First-principles data

Compound; Case; Functional; Remark; Result
parallel two-layer stack of MgBr₂ on SnSe₂ during interlayer slip from the AbC AbC state to the AbC BcA state; sites lettered from the bottom, anions in capitals, strained to a common lattice; r²SCAN+rVV10; not checked against measurements; "in-plane lattice constant 3.817 Å; SnSe₂ layer biaxial strain 0.05 %; MgBr₂ layer biaxial strain -0.08 %; electrostatic potential step change (top − bottom, in vacuum) -20.7 mV; switchable P_2D (half the absolute change in vertical dipole per area) 0.092 pC/m; layer–layer binding energy Eb in the AbC AbC stacking 12.70 meV/Å^2"
standard-density a-SiO₂ network prepared by the bond-switch technique; reaction Si-O + H2 → Si-H + H-O of one molecule with one Si-O bond, at one 1.64 Å bond picked for a low transition state, with the attacked Si bonded to 4 O, and the leaving O to 2 Si at an angle of 129° to the bond; r²SCAN+rVV10; "this method missed its lab check on reaction energies; the glass is a bond-switching model"; "ΔG of reaction at 25 °C, 1 bar per gas 1.68 eV; ΔG of reaction at 400 °C, 1 bar per gas 2.13 eV; ΔG of reaction at 900 °C, 1 bar per gas 2.72 eV"